cubic GaAs, substitutional Si on the Ga site, defects of charge +1 at 1 × 10²⁰ cm⁻³, no scattering by free electrons or holes / PBEsol (partly with r²SCAN force constants) + T-matrix and Boltzmann transport (remark: the same calculation in r2SCAN missed its lab check on dopants that give free carriers; the defect's scattering is probably a little low) / mean phonon relaxation rate due to defect scattering at 0.5 THz 0.0071 ns⁻¹ / mean phonon relaxation rate due to defect scattering at 1 THz 0.14 ns⁻¹ / mean phonon relaxation rate due to defect scattering at 1.5 THz 1.5 ns⁻¹ / mean phonon relaxation rate due to defect scattering at 2 THz 11 ns⁻¹ / mean phonon relaxation rate due to defect scattering at 3 THz 46 ns⁻¹ / mean phonon relaxation rate due to defect scattering at 4 THz 3.3 ns⁻¹
LiRuSn4 (I4/mcm), r2SCAN structure / PBEsol + Boltzmann transport with a constant mean free path (remark: the same calculation in r2SCAN missed its lab check; so anisotropic that a polycrystal's value can lie far from the mean) / ordinary Hall effect (OHE) coefficient in a weak a-axis magnetic field at 295 K (negative for electrons) 6.73 ×10⁻¹⁰ m³/C / low-field ordinary Hall coefficient RH at 295 K for B ∥ c 14.8 ×10⁻¹⁰ m³/C / 295 K ordinary Hall coeff. (low field, avg. over directions, − for electrons, + for holes) 9.44 ×10⁻¹⁰ m³/C
S at the coincidence interface of Rh(111) with TiN(001), one solute atom per 1.00 nm², matched at 16:11 surface cells, rotated by 4.3°, TiN strained by 2.4% and -0.8% / RPBE (remark: the same calculation in r2SCAN missed its lab check; an idealized interface, with no sites tried inside the TiN) / change in ideal work of separation per segregant atom, Rice-Wang thermodynamic model, segregant on the Rh fracture surface (negative if embrittling) -2.20 eV
the aqueous cleavage of the Ge-Si bond of Ge(SiH3)(OH)2-SiH3 (a cluster model of SiGe) by OH⁻, 3 further explicit waters, etchant at 1 mol/L, associative path / ωB97M-V/SMD//B3LYP-D4 (remark: this method missed its lab check; ωB97M-V's barriers for Ge and SiGe are far above those from measured etch rates) / gas-phase ΔEel part of the activation Gibbs energy at 25 °C -65.3 kJ mol⁻¹ / continuum solvation correction ΔΔG_solv to the free-energy barrier at 25 °C 85.3 kJ mol⁻¹ / ZPE part of the Gibbs barrier (25 °C) 0.9 kJ mol⁻¹ / thermal enthalpy contribution to the Gibbs free energy of activation at 25 °C -2.9 kJ mol⁻¹ / entropy term (-TΔS) of the free energy barrier at 25 °C 59.2 kJ mol⁻¹